Calculated properties

compound, method, remark, result
"gas-phase electron–SiFBr collision process yielding the SiBr⁺ fragment ion, a neutral F atom and 2 free electrons", r2SCAN-D4//ωB97X-D3(BJ), not checked against measurements, thermodynamic threshold energy at 0 K 13.60 eV
CHCHCHCC* → CHCHCH* + C2* on Ni/Si-terminated NiSi(111), rev-vdW-DF2, not checked against measurements, ΔEr (each adsorbed species calculated separately) -0.01 eV